Task: estimate the PBEsol result for lead incorporated on the indium sublattice in La-Zn-In compound LaZnIn (P6_3mc) (sublattice concentration 1/8).
Answer: substitutional energy 0.0 eV

Task: estimate the r²SCAN result for the (10-11) surface of D019 WIr3 (P63/mmc) (9.7 Å film).
Answer: E_vac − E_F 4.9 eV

Task: estimate the PBEsol result for the Zn3S2Se(11-20) surface (P3m1) (film thickness 5.8 Å).
Answer: surface energy 0.5 J m-2

Task: estimate the PBEsol result for the Y-Pd-Ga compound YPdGa2 (Cmcm).
Answer: density of states within about 0.2 eV of the Fermi energy 0.419 states/eV per atom

Q: What does N12 give for Sr5Pb3F (strontium lead fluoride) (Fmmm)?
A: The density of states within about 0.4 eV of the Fermi energy is 0.545 states/eV per atom.

Q: What does HSE06 give for indium incorporated on the tin sublattice in Ti-Ga-Sn compound Ti5Ga2Sn (Fmmm) (sublattice concentration 1/4)?
A: The density of states within about 0.4 eV of the Fermi energy is 0.671 states/eV per atom.

Q: What does r²SCAN give for the (0 1 0) facet of KAuCdS2 (potassium gold cadmium sulfide) (P2/c) (film thickness 10.7 Å)?
A: The conduction band minimum below the vacuum level is 2.6 eV.

Q: What does vdW-DF2 give for MoVTe4 (Cm) (remark: doubtful: it includes the strain energy of another functional's geometry)?
A: The E_form is 0.0 eV/atom.